DFT results

Calculations on OP2Zr2 (space group C2/m) (-1% biaxial strain parallel to (100)) with r2SCAN yield a density of states within about 0.2 eV of the Fermi level of 0.148 states/eV per atom, an energy relative to the unstrained cell of 2.684 meV/atom and a mean in-plane stress, positive in tension of -2.305 GPa.